First-principles data

r2SCAN predicts that a neutral C interstitial in LaPdGa5 (space group P4/mmm) (28-atom cell) has a largest atomic shift in the host crystal of 0.834 Å. MS-PBEl gives a Sb dopant on a Te site (SbTe) in orthorhombic Sc₂Se₂Te (space group #71) (1 out of 9) a M_tot per cell of 1 Bohr magnetons and a highest spin moment of any atom of 0.282 Bohr magnetons. HSE06 predicts that a (001) slab of tetragonal KBH₄ (potassium borohydride) (space group #137) (6.5 Å thick film) has a calculated band gap of 6.89 eV. PBEsol+DMFT gives RuNbO4 (space group I41md) a calculated band gap of 0.00 eV. r2SCAN predicts that the (10-10) surface of Hf3IrAu2Al3 (space group P-62m) (11.6 Å film) has an E_vac − E_F of 3.68 eV. r2SCAN predicts that a neutral C vacancy (next to 5 Hf and 1 Zr) in Hf3ZrC4 (space group P4/mmm) (32-atom cell) has a mean radial displacement of the defect's first coordination shell (positive outward) of 0.074 Å and a largest atomic shift in the host crystal of 0.076 Å. LDA gives a (001)-oriented film of PtCo₂ (approximately 11 Å thick, with Ni on the outermost Co sites) a magnetic moment per atom of 1.09 μB/atom. MACE-MPA-0 (machine-learned potential) gives orthorhombic ZnFe₅ (space group #65) (remark: without LO-TO splitting) a highest Γ-point phonon frequency of 275 cm^-1.